β-Si3N4(0001) with NH2 and NH coverages of 6.0 and 6.0 nm⁻², band of the N-H stretch of weakly hydrogen-bonded NH bonded to two Si (one mode per cell) at the reacting site before the step N-HfCl3* + N2H4 → N-HfCl2(NHNH2)* + HCl (earlier: HfCl4 binds at N-H and loses Cl as HCl), slab model with a cell area of 1.5 nm² | rev-vdW-DF2 | avg. bond length (stretching bonds): 1.034 angstrom
MoSi2 (space group I4/mmm, tetragonal), P bound to the Si vacancy, P adjacent to 5 Mo and 9 Si, including the cost of creating the Si vacancy, relative to gas-phase P2 and pure silicon | r²SCAN+rVV10 on rescaled r²SCAN geometries (remark: not checked against measurements; vacancy energies converge slowly with the cell's size in this crystal) | heat of solution without zero-point correction: -0.84 eV | heat of solution with the ZPE correction calculated in r2SCAN: -0.81 eV
α-quartz SiO2(0001) with 9.7 geminal silanols/nm² and 2.8 added HF/nm², one impact of a neutral 50 eV Ar atom, incident along the normal, on a line that passes 1.49 Å from H 2.4 Å above the top and 1.65 Å from O 1.6 Å above the top, slab at 0 K | r²SCAN molecular dynamics (remark: not checked against measurements; a longer run might end differently; one trajectory, not a mean) | relaxed depth of the retained Ar under the host's uppermost atom, negative when above: -1.8 angstrom | distance from the Ar that stays to the nearest H atom (after relaxing): 2.99 Å | number of unrestored bonds in the slab between the remaining atoms, after relaxing: 3 | post-relaxation number of new bonds between the remaining slab atoms: 3
zinc-blende BN, substitutional cobalt on the boron site (Co_{B}), total magnetic moment 1 μB for q = +1 and 2 μB for q = 0 | HSE06 (remark: such energies were too low in their lab check) | vertical transition energy for radiative electron capture, initial charge state +1: 4.26 eV | E_opt (vertical), electron photoionization to the conduction band from charge 0: 5.26 eV | vertical PL energy, valence band hole captured by the defect at q = 0: 0.53 eV | vertical valence-band-to-defect transition energy, initial charge +1: 1.53 eV
TiSi2 (Strukturbericht C54), (113) twin boundary, Mn on Ti site, one impurity atom per 0.72 nm², a being the shortest cell edge and c the longest | r2SCAN (remark: not checked against measurements; the fracture surfaces are metastable) | Rice-Wang embrittlement energy per solute atom, signed negative for embrittlers and positive for cohesion enhancers, solute not redistributed after cleavage: 0.16 eV | segregation-induced change in ideal work of fracture per unit area, solute staying at its as-cleaved site: 0.04 J/m^2 | solute segregation energy to the free surface of TiSi2, substitutional bulk reference, no migration to another surface site after cleavage (negative favours segregation): -0.82 eV
grain boundary diffusion of Nb along the Σ5 (310)[001] symmetric tilt grain boundary in fcc Rh | r2SCAN (remark: this method missed its lab check; may depend on the cell's width) | Arrhenius activation energy for diffusion along [001], including any point-defect formation term: 1.64 eV | change in diffusion activation energy from bulk to boundary (direction of lowest activation energy): -2.04 eV | activation enthalpy of s·δ·D_gb relative to volume diffusion, lowest-energy direction: -2.26 eV
a-Ga-Zn-O (cation ratio Ga:Zn = 5:1), O atom (bonded to 3 Ga and 1 Zn; to 2 Ga and 1 Zn without the defect; 3.84 Å from the defect) at interstitial H (charge +1; as a hydroxyl; nearest metals Ga at 2.3 Å, Ga at 2.4 Å, Ga at 2.7 Å, Ga at 2.9 Å and Ga at 3.0 Å) | r2SCAN (remark: such values missed their lab check; a learned potential made the glass) | oxygen-17 quadrupolar coupling C_Q: 3.80 MHz | electric field gradient asymmetry parameter: 0.29
2H-AlN, scandium–nitrogen defect pair (Sc_{Al}–N_{i}), charge 0, spin 1/2, about Cs symmetry, nucleus: N with 4 Al at 1.87 to 1.91 Å, 3.01 Å from the atom with the most spin, mean of 2 alike | HSE06 | spin-up minus spin-down p occupation in the atom's PAW sphere: 0.007 electrons
AlN with dual cation substitution by Be (25%) and Hf (25%) in the layered-hexagonal (h-BN-type) phase, layers held planar, σ = 0, single SQS configuration, Al24Be12Hf12N48 | PBEsol (remark: not checked against measurements) | unit-cell edge length a: 3.333 angstrom | c-axis lattice parameter: 4.350 angstrom
NF3 on the (101) face of fluorinated anatase TiO2 with 5.2 terminal F and 5.2 bridging F per nm², coverage 0.86 × 10¹⁴ cm⁻², molecular state | HSE06-D3//r²SCAN+rVV10 (remark: not checked against measurements) | adsorption energy (negative if bound): -0.16 eV
the reaction Ir(cod)Cp(g) + 1/2 CH3OH(g) → Ir(s) + cod(g) + CpH(g) + 1/2 HCHO(g), cod: 1,5-cyclooctadiene | RPBE//rev-vdW-DF2 (remark: this method missed its lab check, putting depositions too far uphill) | reaction energy (electronic): 0.15 eV | free energy of reaction, ΔG_r, at 200 °C and a partial pressure of 1 bar for each gas: -0.85 eV | free energy of reaction, ΔG_r, at 300 °C and a partial pressure of 1 bar for each gas: -1.04 eV | free energy of reaction, ΔG_r, at 400 °C and a partial pressure of 1 bar for each gas: -1.23 eV
Au (space group Fm-3m, cubic), Ca in solid solution | optB86b-vdW on r²SCAN geometries (remark: the same calculation in r2SCAN missed its lab check on differences between solutes) | equilibrium vacancy-mechanism diffusion activation energy Q, measured from its lowest-energy site: 1.02 eV
a Ga vacancy near the interface of pseudomorphic In0.5Ga0.5As on InP(001), 8.1 Å into the In0.5Ga0.5As from interface 1, at a site bonded to 4 As, Fermi level at the VBM of In0.5Ga0.5As, against α-Ga | HSE06 (remark: one site in one model; the defect moves or rebonds away from this site; not converged with the cell's size; a hybrid's energy for a metal is a doubtful reference; not checked against measurements) | ΔH_f (q = +1): 2.63 eV
clean monoclinic HfO2(-111) slab, surface Hf atom (bonded to 6 O, and to O of the adsorbate; 1.4 Å below the adsorbate-free surface's top heavy atom; one of 2 alike) beside reacted CF3COOH (split into C2F3O2 (on Hf) and H (on O)), coverage 0.76 × 10¹⁴ cm⁻² | r²SCAN on r²SCAN+rVV10 geometries (remark: other products may be lower) | ground-state partial charge on Hf from Bader analysis: 2.65 e | QTAIM charge of Hf in the presence of the core hole, including the hole's charge: 2.80 e | initial-state Hf 4f7/2 CLS range over like atoms (max − min): 0.16 eV
a single Ge adatom on bare GaAs(110) | PBEsol (remark: the same calculation in r2SCAN+rVV10 missed its lab check on barriers) | adatom migration barrier for hopping in the most favourable direction: 0.569 eV | hopping diffusion barrier E_hop along the next-easiest direction after the easiest: 0.928 eV
reaction Al(CH3)3* + ZrI4* → Al(CH3)3I* + ZrI3* on D0₂₃-structured ZrAl3(110) with Al termination | rev-vdW-DF2 (remark: this method missed its lab check; close to its periodic image, so may depend on the cell's size; the path's real top is probably higher; only an estimate, as no saddle converged) | E_TS − E_IS, with the reactants adsorbed separately as the initial state: 1.68 eV